Relaxed structures from a DFT study of CH3CH(CH3)CH(CH3)CH3 adsorbed on Al/Ru-terminated RuAl(110)

They can include metastable forms and reference structures, such as a clean host or a free molecule. Learned potentials proposed many of the starting structures, and made any amorphous part.

A slab (Al32C6H14Ru32), relaxed in rev-vdW-DF2 with the first 32 atoms held:
84
Lattice="10.3674 0 0 -3.4558 9.7744 0 0 0 25" pbc="T T F"
Ru 0.864 1.222 6
Al 3.456 1.222 6
Ru 6.048 1.222 6
Al 8.639 1.222 6
Al 0 3.665 6
Ru 2.592 3.665 6
Al 5.184 3.665 6
Ru 7.776 3.665 6
Ru -0.864 6.109 6
Al 1.728 6.109 6
Ru 4.32 6.109 6
Al 6.912 6.109 6
Al -1.728 8.553 6
Ru 0.864 8.553 6
Al 3.456 8.553 6
Ru 6.048 8.553 6
Al 0 0 8.116
Ru 2.592 0 8.116
Al 5.184 0 8.116
Ru 7.776 0 8.116
Ru -0.864 2.444 8.116
Al 1.728 2.444 8.116
Ru 4.32 2.444 8.116
Al 6.912 2.444 8.116
Al -1.728 4.887 8.116
Ru 0.864 4.887 8.116
Al 3.456 4.887 8.116
Ru 6.048 4.887 8.116
Ru -2.592 7.331 8.116
Al 0 7.331 8.116
Ru 2.592 7.331 8.116
Al 5.184 7.331 8.116
Ru 0.863 1.224 10.21
Al 3.456 1.223 10.214
Ru 6.051 1.221 10.204
Al 8.637 1.218 10.227
Al -0.001 3.664 10.211
Ru 2.588 3.667 10.211
Al 5.183 3.664 10.21
Ru 7.778 3.667 10.208
Ru -0.86 6.106 10.212
Al 1.734 6.117 10.229
Ru 4.317 6.107 10.206
Al 6.913 6.111 10.213
Ru 0.863 8.549 10.207
Al -1.729 8.552 10.211
Al 3.454 8.55 10.229
Ru 6.045 8.558 10.206
Al 5.169 0.011 12.302
Al 10.359 0.003 12.33
Al 1.735 2.438 12.341
Al 6.918 2.434 12.319
Ru -0.855 2.458 12.307
Ru 4.318 2.457 12.304
Ru 0.854 4.874 12.303
Al 3.45 4.897 12.333
Ru 6.048 4.874 12.3
Al 8.631 4.893 12.341
Ru -2.581 7.335 12.305
Al 0.011 7.329 12.337
Ru 2.599 7.339 12.349
Al 5.199 7.319 12.301
Ru -0.873 9.77 12.303
Ru 4.318 9.765 12.339
H 2.956 7.475 14.45
H 4.055 9.747 14.415
H 5.552 7.633 15.086
H 5.242 0.49 15.376
H 6.239 1.954 15.352
C 7.409 0.125 15.546
C 2.726 7.65 15.541
H 8.651 1.905 15.551
H 1.739 8.125 15.603
H 9.581 0.405 15.718
C 6.149 0.95 15.796
C 8.644 0.901 16.003
H 2.663 6.652 15.999
C 5.167 7.705 16.119
C 3.85 8.484 16.161
H 5.023 6.678 16.485
H 5.95 8.174 16.73
H 5.995 1.077 16.881
H 8.636 1.023 17.1
H 3.582 8.641 17.227

A slab (Al32C6H14Ru32), relaxed in rev-vdW-DF2 with the first 32 atoms held:
84
Lattice="10.3674 0 0 -3.4558 9.7744 0 0 0 25" pbc="T T F"
Ru 0.864 1.222 6
Al 3.456 1.222 6
Ru 6.048 1.222 6
Al 8.639 1.222 6
Al 0 3.665 6
Ru 2.592 3.665 6
Al 5.184 3.665 6
Ru 7.776 3.665 6
Ru -0.864 6.109 6
Al 1.728 6.109 6
Ru 4.32 6.109 6
Al 6.912 6.109 6
Al -1.728 8.553 6
Ru 0.864 8.553 6
Al 3.456 8.553 6
Ru 6.048 8.553 6
Al 0 0 8.116
Ru 2.592 0 8.116
Al 5.184 0 8.116
Ru 7.776 0 8.116
Ru -0.864 2.444 8.116
Al 1.728 2.444 8.116
Ru 4.32 2.444 8.116
Al 6.912 2.444 8.116
Al -1.728 4.887 8.116
Ru 0.864 4.887 8.116
Al 3.456 4.887 8.116
Ru 6.048 4.887 8.116
Ru -2.592 7.331 8.116
Al 0 7.331 8.116
Ru 2.592 7.331 8.116
Al 5.184 7.331 8.116
Ru 0.868 1.22 10.21
Al 3.457 1.224 10.21
Ru 6.046 1.221 10.21
Al 8.64 1.225 10.211
Al -0.003 3.664 10.214
Ru 2.59 3.664 10.209
Al 5.183 3.666 10.223
Ru 7.769 3.668 10.206
Ru -0.864 6.112 10.209
Al 1.728 6.112 10.211
Ru 4.323 6.105 10.204
Al 6.915 6.114 10.228
Al -1.734 8.546 10.226
Ru 0.859 8.556 10.212
Al 3.454 8.55 10.214
Ru 6.048 8.555 10.207
Ru 2.6 0.014 12.301
Ru 7.776 0.008 12.302
Ru 4.311 2.429 12.307
Al 6.908 2.449 12.329
Ru 9.503 2.434 12.307
Al 1.72 2.45 12.34
Al -1.717 4.878 12.315
Ru 0.871 4.891 12.302
Al 3.462 4.886 12.323
Ru 6.049 4.888 12.326
Al -0.008 7.333 12.337
Ru 2.584 7.327 12.307
Al 5.17 7.337 12.31
Ru 7.773 7.325 12.344
Al -3.453 9.769 12.332
Al 1.735 9.769 12.341
H 6.102 5.008 14.368
H 7.572 6.991 14.41
H 4.641 3.341 15.362
H 5.226 6.968 15.383
C 6.04 4.998 15.512
C 7.353 7.199 15.497
H 7.155 3.14 15.647
H 8.192 4.579 15.641
H 3.854 4.926 15.558
H 7.272 8.287 15.621
C 4.719 4.318 15.867
C 6.069 6.488 15.92
C 7.232 4.18 16.001
H -2.132 6.849 16.053
H 4.646 4.142 16.951
H 7.262 4.154 17.102
C 5.837 6.703 17.422
H 5.838 7.779 17.654
H 4.872 6.293 17.75
H 6.632 6.235 18.023

A slab (Al32C6H14Ru32), relaxed in rev-vdW-DF2 with the first 32 atoms held:
84
Lattice="10.3674 0 0 -3.4558 9.7744 0 0 0 25" pbc="T T F"
Ru 0.864 1.222 6
Al 3.456 1.222 6
Ru 6.048 1.222 6
Al 8.639 1.222 6
Al 0 3.665 6
Ru 2.592 3.665 6
Al 5.184 3.665 6
Ru 7.776 3.665 6
Ru -0.864 6.109 6
Al 1.728 6.109 6
Ru 4.32 6.109 6
Al 6.912 6.109 6
Al -1.728 8.553 6
Ru 0.864 8.553 6
Al 3.456 8.553 6
Ru 6.048 8.553 6
Al 0 0 8.116
Ru 2.592 0 8.116
Al 5.184 0 8.116
Ru 7.776 0 8.116
Ru -0.864 2.444 8.116
Al 1.728 2.444 8.116
Ru 4.32 2.444 8.116
Al 6.912 2.444 8.116
Al -1.728 4.887 8.116
Ru 0.864 4.887 8.116
Al 3.456 4.887 8.116
Ru 6.048 4.887 8.116
Ru -2.592 7.331 8.116
Al 0 7.331 8.116
Ru 2.592 7.331 8.116
Al 5.184 7.331 8.116
Ru 0.867 1.219 10.212
Al 3.461 1.23 10.229
Ru 6.044 1.22 10.207
Al 8.64 1.224 10.213
Al -0.002 3.664 10.211
Ru 2.591 3.663 10.207
Al 5.182 3.663 10.229
Ru 7.773 3.67 10.205
Ru -0.865 6.111 10.21
Al 1.728 6.111 10.214
Ru 4.323 6.109 10.204
Al 6.909 6.105 10.227
Al -1.729 8.551 10.21
Ru 0.86 8.555 10.211
Al 3.455 8.552 10.209
Ru 6.05 8.554 10.208
Al 5.177 0.01 12.334
Al 10.358 0.006 12.341
Ru -0.854 2.448 12.305
Al 1.738 2.442 12.335
Al 6.926 2.433 12.303
Ru 4.326 2.452 12.347
Ru 0.854 4.883 12.303
Al 3.441 4.9 12.303
Ru 6.046 4.878 12.339
Al 8.63 4.891 12.33
Ru -2.583 7.346 12.306
Al 0.007 7.325 12.341
Ru 2.591 7.344 12.304
Al 5.19 7.321 12.32
Ru -0.875 9.761 12.303
Ru 4.32 9.761 12.3
H 5.841 4.817 14.416
H 4.6 2.606 14.451
H 7.165 2.564 15.109
H 3.647 5.551 15.409
H 4.783 6.91 15.378
C 4.354 2.838 15.528
H 3.419 3.413 15.541
C 5.771 4.974 15.548
H 7.177 6.626 15.541
H 7.962 5.042 15.692
C 4.6 5.917 15.819
H 4.175 1.867 16.01
C 7.08 5.625 15.991
C 6.779 2.679 16.137
C 5.538 3.573 16.162
H 6.537 1.671 16.508
H 7.596 3.078 16.754
H 4.474 6.052 16.907
H 7.099 5.742 17.088
H 5.27 3.754 17.224

A slab (Al32C6H14Ru32), relaxed in rev-vdW-DF2 with the first 32 atoms held:
84
Lattice="10.3674 0 0 -3.4558 9.7744 0 0 0 25" pbc="T T F"
Ru 0.864 1.222 6
Al 3.456 1.222 6
Ru 6.048 1.222 6
Al 8.639 1.222 6
Al 0 3.665 6
Ru 2.592 3.665 6
Al 5.184 3.665 6
Ru 7.776 3.665 6
Ru -0.864 6.109 6
Al 1.728 6.109 6
Ru 4.32 6.109 6
Al 6.912 6.109 6
Al -1.728 8.553 6
Ru 0.864 8.553 6
Al 3.456 8.553 6
Ru 6.048 8.553 6
Al 0 0 8.116
Ru 2.592 0 8.116
Al 5.184 0 8.116
Ru 7.776 0 8.116
Ru -0.864 2.444 8.116
Al 1.728 2.444 8.116
Ru 4.32 2.444 8.116
Al 6.912 2.444 8.116
Al -1.728 4.887 8.116
Ru 0.864 4.887 8.116
Al 3.456 4.887 8.116
Ru 6.048 4.887 8.116
Ru -2.592 7.331 8.116
Al 0 7.331 8.116
Ru 2.592 7.331 8.116
Al 5.184 7.331 8.116
Ru 0.868 1.219 10.212
Al 3.462 1.229 10.229
Ru 6.045 1.22 10.206
Al 8.641 1.224 10.213
Al -0.001 3.664 10.211
Ru 2.591 3.662 10.207
Al 5.182 3.663 10.23
Ru 7.773 3.67 10.206
Ru -0.865 6.111 10.21
Al 1.728 6.11 10.214
Ru 4.323 6.108 10.204
Al 6.909 6.105 10.227
Al -1.729 8.551 10.211
Ru 0.86 8.554 10.211
Al 3.455 8.551 10.21
Ru 6.05 8.554 10.208
Al 5.178 0.01 12.333
Al 10.359 0.005 12.341
Ru -0.853 2.448 12.305
Al 1.739 2.442 12.337
Al 6.927 2.432 12.302
Ru 4.327 2.452 12.348
Ru 0.855 4.883 12.303
Al 3.441 4.898 12.302
Ru 6.046 4.878 12.339
Al 8.631 4.89 12.331
Ru -2.583 7.345 12.307
Al 0.007 7.325 12.341
Ru 2.591 7.344 12.304
Al 5.19 7.321 12.319
Ru -0.874 9.761 12.303
Ru 4.32 9.761 12.3
H 4.678 2.58 14.45
H 5.783 4.85 14.417
H 7.27 2.728 15.092
H 3.516 5.378 15.378
H 4.52 6.837 15.353
C 4.444 2.758 15.54
C 5.682 5.002 15.548
H 3.46 3.238 15.598
H 6.932 6.777 15.555
H 7.855 5.271 15.723
C 4.425 5.834 15.798
H 4.375 1.761 15.999
C 6.92 5.772 16.007
C 6.884 2.802 16.124
C 5.571 3.588 16.163
H 6.734 1.776 16.491
H 7.668 3.268 16.736
H 4.271 5.962 16.883
H 6.912 5.894 17.104
H 5.301 3.745 17.228

A slab (Al32C6H14Ru32), relaxed in rev-vdW-DF2 with the first 32 atoms held:
84
Lattice="10.3674 0 0 -3.4558 9.7744 0 0 0 25" pbc="T T F"
Ru 0.864 1.222 6
Al 3.456 1.222 6
Ru 6.048 1.222 6
Al 8.639 1.222 6
Al 0 3.665 6
Ru 2.592 3.665 6
Al 5.184 3.665 6
Ru 7.776 3.665 6
Ru -0.864 6.109 6
Al 1.728 6.109 6
Ru 4.32 6.109 6
Al 6.912 6.109 6
Al -1.728 8.553 6
Ru 0.864 8.553 6
Al 3.456 8.553 6
Ru 6.048 8.553 6
Al 0 0 8.116
Ru 2.592 0 8.116
Al 5.184 0 8.116
Ru 7.776 0 8.116
Ru -0.864 2.444 8.116
Al 1.728 2.444 8.116
Ru 4.32 2.444 8.116
Al 6.912 2.444 8.116
Al -1.728 4.887 8.116
Ru 0.864 4.887 8.116
Al 3.456 4.887 8.116
Ru 6.048 4.887 8.116
Ru -2.592 7.331 8.116
Al 0 7.331 8.116
Ru 2.592 7.331 8.116
Al 5.184 7.331 8.116
Ru 0.863 1.221 10.208
Al 3.453 1.217 10.228
Ru 6.044 1.226 10.205
Al 8.638 1.22 10.211
Al 0.002 3.668 10.214
Ru 2.598 3.663 10.205
Al 5.184 3.666 10.223
Ru 7.777 3.667 10.21
Ru -0.869 6.111 10.212
Al 1.726 6.107 10.211
Ru 4.32 6.111 10.21
Al 6.91 6.107 10.211
Ru 6.051 8.549 10.21
Al -1.723 8.56 10.226
Ru 0.862 8.551 10.208
Al 3.456 8.555 10.214
Ru 2.596 0.003 12.343
Ru 7.785 0.003 12.306
Ru 4.319 2.441 12.325
Al 6.906 2.445 12.327
Ru 9.496 2.44 12.302
Al 1.718 2.454 12.313
Al -1.72 4.881 12.341
Ru 0.866 4.896 12.307
Al 3.459 4.881 12.326
Ru 6.059 4.9 12.307
Al -0.004 7.337 12.337
Ru 2.591 7.322 12.302
Al 5.176 7.335 12.34
Ru 7.766 7.318 12.301
Al -3.448 9.773 12.333
Al 1.741 9.766 12.311
H 2.853 0.288 14.408
H 4.281 2.3 14.366
H 2.167 2.51 15.427
H 5.434 4.193 15.361
C 2.61 0.416 15.502
C 4.295 2.348 15.511
H 1.552 0.153 15.642
H 5.361 0.429 15.595
H 6.409 1.859 15.597
H 3.687 4.447 15.6
C 2.895 1.851 15.94
C 4.54 3.808 15.88
C 5.451 1.461 15.966
H -0.229 9.453 16.036
H 4.71 3.918 16.963
H 5.508 1.427 17.066
C 2.65 1.983 17.45
H 1.633 1.645 17.698
H 2.748 3.023 17.79
H 3.354 1.365 18.028
